compound	symmetry	case	method	result
DyIr3B2	No. 191	(11-21) surface	RPBE	DFT-RPBE adsorption energy E_ad of molecularly adsorbed N2 -0.44 eV
4-coordinated vacancy neighboring one dopant atom in La-doped polar HfO2 for Δμ(O) = −2 eV	-	-	hybrid DFT (HSE06)	thermal trap depth (1st electron) 2.15 eV; optical trap depth of the first electron 3.46 eV; effective correlation energy U 0.356 eV